Computed values

Cu₃Ga₃Se₂Te₄ (Cc), neutral V_Te defect (site 4 of 4), 24-site supercell, all Δμ = 0 relative to the elemental phases | r²SCAN | E_f 2.4 eV
ordered SnS₀.₅SeTe₀.₅(110) (Imm2), film thickness 10.9 Å | N12 (remark: doubtful: it includes the strain energy of another functional's geometry) | surface energy 0.2 J/m²
Ca₂ScPt₇P₃ (I-4m2), neutral V_P defect (4-fold site), 26-atom host supercell | GGA-PBEsol | density of states within about 0.4 eV of the Fermi energy 0.399 states/eV per atom
KTl₂AgH₄ (Imm2) | r²SCAN (remark: doubtful: two programs disagree under PBEsol) | index of refraction n for 589 nm light 3.350